First-principles data

formula; symmetry; system; method; remark; result
substrate-free Hf0.5Zr0.5O2 film 4 cation layers thick, cut parallel to the (001) plane of the monoclinic P21/c crystal; -; Hf/Zr alternating plane by plane, lateral cell relaxed, areas of the unrelaxed cut, unpassivated; LDA on r²SCAN+rVV10 geometries; "not checked against measurements; the film left that phase as it relaxed, and what it became depends on the search"; "excess energy per surface area (mean of both faces, relative to the crystal) 1.251 J/m²; energy relative to the bulk monoclinic (P21/c) phase 519.5 meV per cation; magnitude of the difference between its faces' vacuum levels 0.00 eV"
alpha-quartz silicon dioxide; P3_221; defect pair of a substitutional Sn impurity at the Si site and an interstitial H atom, charge 0, spin 1/2, about C1 symmetry, nucleus: O with 1 Si at 1.61 Å and 1 Sn at 1.95 Å, 1.95 Å from the atom with the most spin; r²SCAN on HSE06 geometries; -; "quadrupole coupling eQVzz/h of ¹⁷O -4.30 MHz; net spin on the atom (in its Voronoi cell) 0.120 electrons"
the reaction SiHCl2* → SiHCl* + Cl* on Rh(111); -; -; harmonic transition-state theory on r²SCAN+rVV10//rev-vdW-DF2; "the same calculation in rev-vdW-DF2 missed its lab check on barriers; the slab's lower magnetic state isn't used"; "log10 of the forward rate constant in s⁻¹ (200 °C) 12.2; log10 of the forward rate constant in s⁻¹ (300 °C) 12.2; log10 of the forward rate constant in s⁻¹ (400 °C) 12.3; log10 of the backward rate constant in s⁻¹ (300 °C, per site at unit coverages) 5.8"
BPSG with an atomic ratio B:P:Si = 3:2:14 (modeled as Si28B6P4O75); -; reaction Si-O + H2O → Si-OH + H-O of one molecule with one Si-O bond, typical-bond average, N = 3; r²SCAN+rVV10; "barely checked against measurements; the glass is a bond-switching model; probably about 0.2 eV too low, to judge by coupled cluster on molecules; at some sites a higher saddle may lie on the way"; transition-state energy (relative to the free gas and the empty glass) 1.24 eV
clean W(110) surface; -; "reaction HfCp(NMe2)3 → C11H22HfN3* + H* (by C-H scission; HfCp(NMe2)3 = (cyclopentadienyl)tris(dimethylamido)hafnium) at a full inhibitor layer of 3-hexyne (bound by hexyne → C6H9* + ½ H2; 3.4 per nm²), less one molecule per cell,, A = 1.48 nm², P = 10 Pa"; transition-state theory on r²SCAN+rVV10; "not checked against measurements; with estimated vibrations"; "Arrhenius activation energy of the reaction from the adsorbed state (250 °C) 1.14 eV; log10 of the prefactor of the reaction from the adsorbed state in s⁻¹ (250 °C) 13.1; log10 of the rate constant of the reaction from the adsorbed state in s⁻¹ (250 °C) 2.1; log10 of the reverse rate constant in s⁻¹ (250 °C) 7.2; log10 of the reaction probability per collision (250 °C) -7.5"
CH2CH* → C2H2* + H* on the Si-terminated CoSi2(111) surface; -; -; rev-vdW-DF2; this method missed its lab check; activation barrier from the adsorbed reactant 1.04 eV
aqueous Sn-O scission with HF as the etching species (Sn(OH)3-OSn(OH)3 cluster for SnO2); -; 1 further explicit water, etchant at 1 mol/L, a path on which the metal first binds the new group; LC-ωPBE-D3(BJ)/SMD//B3LYP-D4; "this method missed its lab check; the metal has fewer neighbors than in many solids, so may react far more easily than its film; the metal may hold too few waters; ωB97M-V's barriers on metals are below measured ones; forms with a further bridge, which can be much lower, were left out"; "Gibbs energy barrier at 25 °C (largest rise from the reactants or any minimum reached first) 54.4 kJ/mol; log10 of the Eyring rate per bond in s⁻¹ (25 °C, 1 mol/L of etchant) 3.3"
rhombohedral LAO; R-3c; defect pair of a substitutional F impurity at the O site and an interstitial H atom, charge-state-specific ground-state geometry; HSE06; "rough, as the host's stress is far from linear; not checked against measurements"; "change in formation energy at a hydrostatic volume change of -1.5% (charge 0) 166 meV; change in formation energy at a hydrostatic volume change of +1.5% (charge 0) -170 meV; change in formation energy at +2% biaxial strain in the (001) plane (charge 0) -474 meV; change in formation energy at -1% strain under uniaxial stress along [100] in the most favourable orientation (charge 0) -36 meV"